Al3As4Ga [P-43m]
functional: PET-OMat-S+D3(BJ) (machine-learned potential)
average volume per atom: 23 Å³/atom

rock-salt caesium chloride(001) [Fm-3m], 7.1 Å film
functional: rVV10
ionization energy: 5.9 eV
lab value: CsCl (Pm-3m): ionisation energy = 7.71 eV (photoelectric threshold)